Calculated properties

- AgMnInTe3 [P1], neutral point defect Te_i, relative to the pure elements, supercell of 36 atoms: mBEEF (remark: doubtful: it includes the strain energy of another functional's geometry) formation energy 1.5 eV
- Mo5RuPtAl [Pmm2], point defect Pd_Pt, substituted fraction x = 1/4: HSE06 substitution energy E_sub 0.8 eV
- KHBr2 (100) [I4/mcm], film thickness 7.3 Å: PET-MAD-S 1.6 (machine-learned potential) surface energy γ 0.1 J m⁻²
- PbO [Pnma], free-standing 2D crystal, number of layers: 4: rev-vdW-DF2 energy of cleavage 0.3 J m⁻²
- MgRu2Al3 (101) [P4/mmm], film thickness 11.7 Å: rev-vdW-DF2 density of electronic states g(E) within roughly 0.2 eV on either side of the Fermi level 0.478 states/eV per atom
- double perovskite LiLa2ReO6, neutral point defect Li_La, calculated in a cell of 40 atoms: r2SCAN total spin moment ms of the cell 6 μ_B, highest spin magnetic moment among all atomic sites 0.998 μ_B
- thortveitite (Sc2Si2O7) [C2/m], point defect Zn_Sc, substituted fraction x = 1/6: PBEsol total spin moment ms of the cell 0.999 μ_B, highest spin magnetic moment among all atomic sites 0.117 μ_B
- Ir3Ga2Al (101) [P4/mmm], film thickness 8.6 Å: optB88-vdW calculated band-gap energy 0.0 eV
- Mg3ZnSeS2Te [Pmm2]: B1WC calculated band-gap energy 2.2 eV
- CaGeO3 perovskite (100) [Pnma], film thickness 5.3 Å: r2SCAN mean distance to the closest neighbouring atom 1.906 angstrom, slab thickness d between the centres of the outermost atoms 4.533 angstrom, shortest interatomic distance 1.746 angstrom
- SrCa4Au2 (001) [P2_1/m], film thickness 8.1 Å: AM05 (remark: doubtful: it includes the strain energy of another functional's geometry) surface energy γ 0.7 J m⁻²
- tetragonal scheelite BiVO4 [I41/a], Nb substituting for Bi, 1 in 4: PBEsol total spin moment ms of the cell 2 μ_B, highest spin magnetic moment among all atomic sites 0.583 μ_B